r2SCAN+rVV10 run on tantalum diboride (0001) with a niobium diantimonide (10-1) overlayer, lattice match 3 finished: work of separation = 2.54 J/m², shortest distance across = 2.63 Å, contact potential = -0.0644 eV
r2SCAN+rVV10 run on magnesium diboride (0001) with an iron platinum (101) overlayer finished: work of separation = 4.60 J/m², shortest distance across = 2.13 Å, contact potential = -1.18 eV
r2SCAN+rVV10 run on RbHoS2 (11-20) with a PrSF (001) overlayer, lattice match 2 finished: work of separation = 0.576 J/m², shortest distance across = 2.77 Å, interface dipole = 1.24 eV
r2SCAN+rVV10 run on P42/mnm TiO2(100) on C2/m In2Ge2O7(110) finished: work of separation = 0.934 J/m², shortest distance across = 1.92 Å, interface dipole = 0.224 eV
r2SCAN+rVV10 run on PrMg2 (100) with a platinum (100) overlayer finished: work of separation = 4.49 J/m², shortest distance across = 2.53 Å, contact potential = 2.59 eV
r2SCAN+rVV10 run on monoclinic zirconia (110) with a RbLuSe2 (11-20) overlayer finished: work of separation = 0.928 J/m², shortest distance across = 2.20 Å, interface dipole = 0.598 eV
r2SCAN+rVV10 run on Ta5Ge3 (110) with a Mo3Ga (100) overlayer, lattice match 2 finished: work of separation = 4.73 J/m², shortest distance across = 2.52 Å, contact potential = 0.0660 eV
r2SCAN+rVV10 run on C2/m Sb2AsS2(20-1) on R-3m Sb2Te3(0001) finished: work of separation = 0.358 J/m², shortest distance across = 3.45 Å, interface dipole = 0.0181 eV
r2SCAN+rVV10 run on Pm-3m BaSnO3(100) on I4/mmm Ba3In2O6(001) finished: work of separation = 3.01 J/m², shortest distance across = 2.02 Å, interface dipole = 1.12 eV
r2SCAN+rVV10 run on antimony (0001) on TiO2-terminated barium titanate (001) (remark: this method failed a lab check: a work of adhesion's change between two substrates) finished: work of separation = 0.530 J/m², work of adhesion (at most twice the metal's surface energy) = 0.530 J/m²
r2SCAN+rVV10 run on Fd-3m Ge(110) on I-42d CuAlSe2(110) finished: work of separation = 1.52 J/m², shortest distance across = 2.30 Å, interface dipole = 0.0811 eV
r2SCAN+rVV10 run on thallium iodide (111) with a lanthanum disilicate (001) overlayer finished: work of separation = 0.542 J/m², shortest distance across = 2.49 Å, interface dipole = 0.483 eV
r2SCAN+rVV10 run on hexagonal silicon nitride (10-10) with an aluminum (110) overlayer, lattice match 3 (remark: this method failed a lab check: work of separation) finished: work of separation = 2.43 J/m²
r2SCAN+rVV10 run on Bi2In4S9 (001) with a cubic lanthanum aluminate (110) overlayer, lattice match 2 finished: work of separation = 1.29 J/m², shortest distance across = 2.15 Å, interface dipole = -1.15 eV
r2SCAN+rVV10 run on C2/m In2Si2O7(110) on I4/mmm Ba2ZrS4(001) finished: work of separation = 0.764 J/m², shortest distance across = 2.42 Å, interface dipole = 1.91 eV
r2SCAN+rVV10 run on iridium trifluoride (01-12) with a zinc oxide (10-10) overlayer finished: work of separation = 1.45 J/m², shortest distance across = 1.93 Å, interface dipole = -2.24 eV